Calculated properties

When Nb2Si2Ta in P4/mbm is calculated with PET-OMAD-S (machine-learned potential) (remark: without LO-TO splitting), the ω_max(Γ) is 454 cm⁻¹. When BiSb5Se6Te3 in Cm is calculated with MACE-MPA-0+D3(BJ) (machine-learned potential) (remark: without LO-TO splitting), the ω_max(Γ) is 197 cm⁻¹. We ran PBEsol on CaSe6Sn4 in Cmm2 (remark: without LO-TO splitting) and found that its ω_max(Γ) is 208 cm⁻¹. When Cl2Cs2F4Rh in I4/mmm is calculated with PBEsol (remark: without LO-TO splitting), the ω_max(Γ) is 573 cm⁻¹. When Al3Ni7 in C2/m is calculated with MEAM (force field) (remark: without LO-TO splitting), the ω_max(Γ) is 478 cm⁻¹. When GaPt2SiY in P4/nmm is calculated with PET-OMAD-S (machine-learned potential) (remark: without LO-TO splitting), the ω_max(Γ) is 414 cm⁻¹. When AtBrMg in C2/m is calculated with rVV10 (remark: without LO-TO splitting), the ω_max(Γ) is 256 cm⁻¹. When AgCoCu in C2/m is calculated with EAM (force field) (remark: without LO-TO splitting), the ω_max(Γ) is 252 cm⁻¹.